First-principles data

## amorphous Si3N4 with surface densities of 4.3 NH2 and 4.3 NH per nm², bis(ethylcyclopentadienyl)ruthenium adsorbed on a full inhibitor layer of methanesulfonic acid (bound by MeSO3H + NH2* → CH3SO3* + NH3; 3.4 per nm²), 1.16 nm² of surface per supercell
transition-state theory on ωB97M-V//r2SCAN+rVV10 results
remark: not checked against measurements; one patch of a glass that a learned potential made; the slab has a lower form; with estimated vibrations
activation energy of non-dissociative desorption at 250 °C (Arrhenius): 0.77 eV
base-10 logarithm of the rate constant for desorption of the intact molecule in s⁻¹ at 150 °C: 9.0
base-10 logarithm of the rate constant for desorption of the intact molecule in s⁻¹ at 250 °C: 10.8
base-10 logarithm of the rate constant for desorption of the intact molecule in s⁻¹ at 350 °C: 12.0

## NH3 adsorbed on bare Cu2O(111), coverage 0.81 per nm², intact
r2SCAN+rVV10 results
distortion energy of the surface on adsorption: 0.41 eV
molecular deformation energy on adsorption: 0.01 eV
interaction energy between the distorted adsorbate and distorted surface: -2.03 eV
adsorption energy contribution from nonlocal vdW correlation: -0.14 eV
change in vibrational zero-point energy (ZPE) due to adsorption: 0.12 eV
highest harmonic wavenumber of the adsorbate: 3531 cm-1

## InP in F-43m, under (110)[1-10] shear, all other stress components relaxed
DFT-r2SCAN results
E_strain at shear strain γ = 21%: 74.2 meV atom⁻¹
E_strain at shear strain γ = 24.5%: 99.1 meV atom⁻¹
E_strain at shear strain γ = 28%: 126.9 meV atom⁻¹
E_strain at shear strain γ = 31.5%: 157.4 meV atom⁻¹
E_strain at shear strain γ = 35%: 190.4 meV atom⁻¹
E_strain at shear strain γ = 38.5%: 225.8 meV atom⁻¹

## substrate-free HfO2 film with a thickness of 6 cation layers, cut parallel to the (010) plane of the polar Pca21 crystal, polar axis: c, biaxial strain: -1.5%, adsorbates: none
HSE06 on r2SCAN+rVV10 geometries results
remark: not checked against measurements; the k-mesh can miss a band edge
E_vac − E_CBM(bulk) averaged over both faces: 2.58 eV

## reaction MoH(Cp)* → Mo(Cp)* + H* on Mo(110)
harmonic transition-state theory on rev-vdW-DF2 results
remark: this method missed its lab check on barriers
log₁₀ of the forward rate constant kf (s⁻¹) at 200 °C: 9.8
log₁₀ of the forward rate constant kf (s⁻¹) at 300 °C: 10.4
log₁₀ of the forward rate constant kf (s⁻¹) at 400 °C: 10.8
log10 of the backward rate constant in site⁻¹ s⁻¹ at 300 °C and unit coverages: 10.9

## chlorine-terminated silicon (111) with one chlorine atom on each outermost silicon atom, C atom (in CH3; bonded to 3 H, and to Si of the surface) of reacted InMe3 (split into C2H6ClIn (with Cl from the slab, with no bond to the surface) and CH3 (on Si)), 0.87 nm⁻² coverage
HSE06 ΔSCF on r2SCAN+rVV10 geometries results
remark: not checked against measurements; other products may be lower
shift in carbon 1s binding energy from that of carbon bonded to 3 H and In in trimethylindium vapour: -0.52 eV

## bare amorphous InGaZnO4 substrate, surface Ga atom (bonded to 4 O, and to O of the adsorbate; 1.9 Å below the adsorbate-free surface's top heavy atom) beside intact adsorbed Si(OEt)4, 0.86 nm⁻² coverage
r2SCAN on r2SCAN+rVV10 geometries results
remark: one small patch, and a learned potential made the glass; at best metastable, as a reacted form is lower
Ga Bader charge (ground state): 1.91 e
Ga Bader charge (core-hole state, incl. hole charge): 2.28 e

## Be-Sn co-doped wurtzite GaN with 8.33% Be and 8.33% Sn on the cation sites, zero pressure, one Ga40Be4Sn4N48 SQS
r2SCAN+rVV10 results
remark: this method missed its lab check
ordinary component of the high-frequency dielectric tensor, E ⊥ c: 5.56
ε∞,∥: 5.79

## reaction Ti(N(CH3)2)2Cl2(g) + 3 Al(CH3)3(g) → Al3Ti(s) + 2 CH3NCH2(g) + 9/2 C2H6(g) + 2 HCl(g)
ωB97M-V with measured sublimation enthalpies and rev-vdW-DF2's formation energy of the solid results
remark: this method missed its lab check
ΔH_298K for the reaction: 1.55 eV

## bare (110) face of tungsten, reaction [C4H10O3P]H* + Hf(MeCp)2Me(OMe) → [C4H10O3P]Hf(MeCp)2(OMe)* + CH4 (Hf(MeCp)2Me(OMe) = methoxo(methyl)bis(methylcyclopentadienyl)hafnium) at a full inhibitor layer of butylphosphonic acid (bound by BuPO3H2 → PC4H10O3* + ½ H2; 5.4 per nm²), in-plane cell area 1.48 nm², pressure of the gas 10 Pa
transition-state theory on r2SCAN+rVV10 results
remark: not checked against measurements; from a constrained structure, not a true saddle; with estimated vibrations
Arrhenius activation energy at 250 °C, relative to the adsorbed state: 4.94 eV
log10(A / s⁻¹) for the reaction from the adsorbed state at 250 °C: 9.7
log10 of the forward rate constant from the adsorbed state (s⁻¹) at 250 °C: -37.8
log10 of the reaction probability at 250 °C: -51.6

## amorphous SiO2 with 4.1 OH/nm², reaction O-H* + Ru(EtCp)(dmpd) → O-Ru(EtCp)* + Hdmpd (Ru(EtCp)(dmpd) = (2,4-dimethylpentadienyl)(ethylcyclopentadienyl)ruthenium) at a full inhibitor layer of acetic acid (bound by AcOH + OH* → C2H3O2* + H2O; 3.4 per nm²), in-plane cell area 1.45 nm², pressure of the gas 10 Pa
transition-state theory on r2SCAN+rVV10 results
remark: not checked against measurements; crowded by its periodic images; from a constrained structure, not a true saddle; one patch of a glass that a learned potential made; the slab has a lower form; with estimated vibrations
log₁₀ of the net reaction rate per surface site (s⁻¹) at 150 °C, side reactions ignored: -13.6
log₁₀ of the net reaction rate per surface site (s⁻¹) at 250 °C, side reactions ignored: -11.4
log₁₀ of the net reaction rate per surface site (s⁻¹) at 350 °C, side reactions ignored: -9.8

## Ni2Al3 in P-3m1, random distribution of aluminum vacancies, 5% of Al sites, equivalent to 3.0 per 100 total lattice sites, no thermal vibrations, isotropic average
PBEsol + Kubo-Greenwood results
remark: not checked against measurements; over 15% unsure, as the sampled cells differ
ρ0: 38.0 uOhm cm
ratio of residual resistivity ρ0 to defect content: 13 μΩ cm per % of sites